Computed values

formula, space group, theory, lowest q = 0 optical phonon frequency ν_opt (minus sign if imaginary) [cm⁻¹]
Zn5S4Se, R3m, Stillinger-Weber (force field), 46.78
In1 O4 Ta1, I41/amd, PET-OMAD-S (machine-learned potential), -80.35